First-principles data

According to PET-OMat-S (machine-learned potential), trigonal Zr₃CrAl₂C₂ (zirconium chromium aluminum carbide) [P3m1] has an enthalpy of formation of -0.51 eV per atom.
At the MACE-MPA-0 (machine-learned potential) level, monoclinic La₂Zn₃In₅ intermetallic [C2] shows an enthalpy of formation of -0.33 eV per atom.
At the LDA level, Ge5S6 [R-3m] (remark: doubtful: it includes the strain energy of another functional's geometry) shows an enthalpy of formation of -0.43 eV per atom.
According to rev-vdW-DF2, trigonal Ga₆Te₂Se₃S [P3m1] has an enthalpy of formation of -0.48 eV per atom.